Simulation summary

According to r2SCAN with HSE06 band edges, interstitial H in Al2MoO6 in P42/mnm (growth conditions giving the lowest defect formation energy) (remark: further charges may be stable) has an energy of formation for net charge +1 with the electron chemical potential at the VBM of -1.79 eV and an energy of formation for net charge 0 with the electron chemical potential at the VBM of -0.04 eV.